compound & space group & case & theory & result & experiment \\
\hline
NaLiH4N2 & Fdd2 & (010) surface, 10.5 Å film & DFT-PBEsol & E_vac − E_CBM 1.7 eV & - \\
Ca₄Zr₄S₁₁O & P1, No. 1 & - & SevenNet-l3i5 (machine-learned potential) & bulk elastic modulus 64 GPa & - \\
MgIn₂N₂ & R3̄m, No. 166 & - & SevenNet-l3i5 (machine-learned potential) & volume per atom 15 Å³/atom & - \\
In3AlGa2Se6 & Cm & - & PBE+D3(BJ) & hole effective mass (harmonic mean over directions) 0.298 m₀; G_H 18.72 GPa; E_Hill 46.49 GPa; ω_max(Γ) of the simulation cell 330.0 1/cm; mixing enthalpy with respect to Cm InGaSe₂ and Cm InAlSe₂ -3.755 meV atom⁻¹; ν_H 0.241 & - \\
(112̄0) BeZnS₂ surface & R3m, No. 160 & 9.0 Å thick film & hybrid DFT (HSE06) & VBM depth below vacuum 6.9 eV & - \\
tetradymite-type Sb₂SeTe₂ & R3̄m, No. 166 & sheet, 1L & PBE+D3(BJ) & VBM depth below vacuum 4.9 eV & - \\
Al₄PAsSb₂ & R3m, No. 160 & - & DFT-PBE & formation energy per atom -0.3 eV per atom & - \\
hexagonal GaS & - & sheet, 2-layer stack & DFT (r2SCAN) & VBM depth below vacuum 6.2 eV & GaS (P63/mmc): ionisation energy = 6.5 eV \\